Calculated properties

HSE06 hybrid DFT gives W_V× in V₆WGe in Pm3̄ (supercell of 32 atoms) a density of states within about 0.4 eV of the Fermi level of 0.580 states/eV per atom. DFT (PBEsol) predicts that Mg₂Al₃GaO₈ in R3̄m has a mean electron effective mass of 0.35 electron masses. DFT (PBEsol) predicts that a thin film exposing the (001) face of BaSnBi₂ (~9 Å thick, indexed on the ordered crystal's axes, outermost Bi replaced by P) (remark: doubtful: the cells may differ in a second way, such as a distortion that only some of them made, so their differences needn't come from the stated change) has a density of states within about 0.2 eV of the Fermi level of 0.613 states/eV per atom. r²SCAN+rVV10 gives NiSeS in R3̄m a formation energy of -0.36 eV per atom.